[collision-limit rate theory on r2SCAN-D4//ωB97X-D3(BJ)] gas-phase ligand exchange YCp3 + AlH3 → YHCp2 + AlH2Cp (remark: not checked against measurements; no saddle was found, and the real rate may be far lower): log10 of an upper bound on the rate constant in cm³ molecule⁻¹ s⁻¹ (100 °C, high-pressure limit) = -18.3, log10 of an upper bound on the rate constant in cm³ molecule⁻¹ s⁻¹ (200 °C, high-pressure limit) = -15.6, log10 of an upper bound on the rate constant in cm³ molecule⁻¹ s⁻¹ (300 °C, high-pressure limit) = -13.8, log10 of an upper bound on the rate constant in cm³ molecule⁻¹ s⁻¹ (400 °C, high-pressure limit) = -12.5
[collision theory for hard spheres 5 Å across] abstraction Hf(CH3O)4(g) + Cl(g) → Hf(CH3O)3(HCHO)(g) + HCl(g) (remark: not checked against measurements; no saddle was found, and the real rate may be far lower): log10 of an upper bound on the rate constant in cm³ molecule⁻¹ s⁻¹ (100 °C, high-pressure limit) = -9.4, log10 of an upper bound on the rate constant in cm³ molecule⁻¹ s⁻¹ (200 °C, high-pressure limit) = -9.4, log10 of an upper bound on the rate constant in cm³ molecule⁻¹ s⁻¹ (300 °C, high-pressure limit) = -9.3, log10 of an upper bound on the rate constant in cm³ molecule⁻¹ s⁻¹ (400 °C, high-pressure limit) = -9.3
[collision-limit rate theory on ωB97M-V//ωB97X-D3(BJ)] the gas-phase ligand exchange Ir(EtCp)(cod) + AlCl3 → Ir(cod)Cl + Al(EtCp)Cl2, cod: 1,5-cyclooctadiene (remark: not checked against measurements; no saddle was found, and the real rate may be far lower; one step's saddle wasn't found in DFT): log10 of an upper bound on the rate constant in cm³ molecule⁻¹ s⁻¹ (100 °C, high-pressure limit) = -30.6, log10 of an upper bound on the rate constant in cm³ molecule⁻¹ s⁻¹ (200 °C, high-pressure limit) = -25.8, log10 of an upper bound on the rate constant in cm³ molecule⁻¹ s⁻¹ (300 °C, high-pressure limit) = -22.6, log10 of an upper bound on the rate constant in cm³ molecule⁻¹ s⁻¹ (400 °C, high-pressure limit) = -20.4
[collision theory for hard spheres 5 Å across] the gas-phase abstraction Ru(EtCp)(dmpd) + F → Ru(cyclo[C(CH2CH2)CHCHCHCH])(dmpd) + HF, dmpd: 2,4-dimethylpentadienyl (remark: not checked against measurements; no saddle was found, and the real rate may be far lower; the pair may be trapped as a complex): log10 of an upper bound on the rate constant in cm³ molecule⁻¹ s⁻¹ (100 °C, high-pressure limit) = -9.3, log10 of an upper bound on the rate constant in cm³ molecule⁻¹ s⁻¹ (200 °C, high-pressure limit) = -9.2, log10 of an upper bound on the rate constant in cm³ molecule⁻¹ s⁻¹ (300 °C, high-pressure limit) = -9.2, log10 of an upper bound on the rate constant in cm³ molecule⁻¹ s⁻¹ (400 °C, high-pressure limit) = -9.2
[collision-limit rate theory on ωB97M-V//ωB97X-D3(BJ)] exchange reaction Ta(CH3O)5(g) + Al(CH3)3(g) → Ta(CH3O)4(CH3)(g) + Al(CH3O)(CH3)2(g) (remark: not checked against measurements; no saddle was found, and the real rate may be far lower; the pair may be trapped as a complex): log10 of an upper bound on the rate constant in cm³ molecule⁻¹ s⁻¹ (100 °C, high-pressure limit) = -9.6, log10 of an upper bound on the rate constant in cm³ molecule⁻¹ s⁻¹ (200 °C, high-pressure limit) = -9.6, log10 of an upper bound on the rate constant in cm³ molecule⁻¹ s⁻¹ (300 °C, high-pressure limit) = -9.5, log10 of an upper bound on the rate constant in cm³ molecule⁻¹ s⁻¹ (400 °C, high-pressure limit) = -9.5
[collision-limit rate theory on ωB97M-V//ωB97X-D3(BJ)] oxidative addition RhCl(CO)2(g) + SiHCl3(g) → RhH(SiCl3)Cl(CO)2(g) (remark: this method missed its lab check on rates; no saddle was found, and the real rate may be far lower; may be far slower at low pressure): log10 of an upper bound on the rate constant in cm³ molecule⁻¹ s⁻¹ (100 °C, high-pressure limit) = -9.6, log10 of an upper bound on the rate constant in cm³ molecule⁻¹ s⁻¹ (200 °C, high-pressure limit) = -9.6, log10 of an upper bound on the rate constant in cm³ molecule⁻¹ s⁻¹ (300 °C, high-pressure limit) = -9.5, log10 of an upper bound on the rate constant in cm³ molecule⁻¹ s⁻¹ (400 °C, high-pressure limit) = -9.5
[collision-limit rate theory on r2SCAN-D4//ωB97X-D3(BJ)] exchange reaction WH3(O)F(g) + BH3(g) → WH4(O)(g) + BH2F(g) (remark: not checked against measurements; no saddle was found, and the real rate may be far lower): log10 of an upper bound on the rate constant in cm³ molecule⁻¹ s⁻¹ (100 °C, high-pressure limit) = -16.0, log10 of an upper bound on the rate constant in cm³ molecule⁻¹ s⁻¹ (200 °C, high-pressure limit) = -14.4, log10 of an upper bound on the rate constant in cm³ molecule⁻¹ s⁻¹ (300 °C, high-pressure limit) = -13.3, log10 of an upper bound on the rate constant in cm³ molecule⁻¹ s⁻¹ (400 °C, high-pressure limit) = -12.6
[collision-limit rate theory on ωB97M-V//ωB97X-D3(BJ)] protonolysis reaction InCl2F(g) + HF(g) → InClF2(g) + HCl(g) (remark: this method missed its lab check on rates; no saddle was found, and the real rate may be far lower): log10 of an upper bound on the rate constant in cm³ molecule⁻¹ s⁻¹ (100 °C, high-pressure limit) = -17.0, log10 of an upper bound on the rate constant in cm³ molecule⁻¹ s⁻¹ (200 °C, high-pressure limit) = -15.3, log10 of an upper bound on the rate constant in cm³ molecule⁻¹ s⁻¹ (300 °C, high-pressure limit) = -14.2, log10 of an upper bound on the rate constant in cm³ molecule⁻¹ s⁻¹ (400 °C, high-pressure limit) = -13.4
[collision-limit rate theory on CCSD(T)//ωB97X-D3(BJ)] exchange reaction Sc(C2H5)Cl2(g) + Zn(C2H5)2(g) → Sc(C2H5)2Cl(g) + Zn(C2H5)Cl(g) (remark: not checked against measurements; no saddle was found, and the real rate may be far lower): log10 of an upper bound on the rate constant in cm³ molecule⁻¹ s⁻¹ (100 °C, high-pressure limit) = -18.9, log10 of an upper bound on the rate constant in cm³ molecule⁻¹ s⁻¹ (200 °C, high-pressure limit) = -16.9, log10 of an upper bound on the rate constant in cm³ molecule⁻¹ s⁻¹ (300 °C, high-pressure limit) = -15.6, log10 of an upper bound on the rate constant in cm³ molecule⁻¹ s⁻¹ (400 °C, high-pressure limit) = -14.7
[collision-limit rate theory on ωB97M-V//ωB97X-D3(BJ)] the gas-phase protolysis MoH(O)2Cl + H2 → MoH2(O)2 + HCl (remark: this method missed its lab check on rates; no saddle was found, and the real rate may be far lower): log10 of an upper bound on the rate constant in cm³ molecule⁻¹ s⁻¹ (100 °C, high-pressure limit) = -27.3, log10 of an upper bound on the rate constant in cm³ molecule⁻¹ s⁻¹ (200 °C, high-pressure limit) = -23.3, log10 of an upper bound on the rate constant in cm³ molecule⁻¹ s⁻¹ (300 °C, high-pressure limit) = -20.7, log10 of an upper bound on the rate constant in cm³ molecule⁻¹ s⁻¹ (400 °C, high-pressure limit) = -18.9
[collision-limit rate theory on PW6B95-D3(BJ)//ωB97X-D3(BJ)] exchange reaction VCl4(g) + BH3(g) → VHCl3(g) + BH2Cl(g) (remark: not checked against measurements; no saddle was found, and the real rate may be far lower; a second search found a slower path, over a saddle): log10 of an upper bound on the rate constant in cm³ molecule⁻¹ s⁻¹ (100 °C, high-pressure limit) = -11.8, log10 of an upper bound on the rate constant in cm³ molecule⁻¹ s⁻¹ (200 °C, high-pressure limit) = -10.8, log10 of an upper bound on the rate constant in cm³ molecule⁻¹ s⁻¹ (300 °C, high-pressure limit) = -10.2, log10 of an upper bound on the rate constant in cm³ molecule⁻¹ s⁻¹ (400 °C, high-pressure limit) = -9.7
[collision-limit rate theory on PW6B95-D3(BJ)//ωB97X-D3(BJ)] gas-phase ligand exchange ScCp2Cl + Al(CH3)3 → Sc(CH3)Cp2 + Al(CH3)2Cl (remark: not checked against measurements; no saddle was found, and the real rate may be far lower): log10 of an upper bound on the rate constant in cm³ molecule⁻¹ s⁻¹ (100 °C, high-pressure limit) = -18.3, log10 of an upper bound on the rate constant in cm³ molecule⁻¹ s⁻¹ (200 °C, high-pressure limit) = -16.3, log10 of an upper bound on the rate constant in cm³ molecule⁻¹ s⁻¹ (300 °C, high-pressure limit) = -15.0, log10 of an upper bound on the rate constant in cm³ molecule⁻¹ s⁻¹ (400 °C, high-pressure limit) = -14.1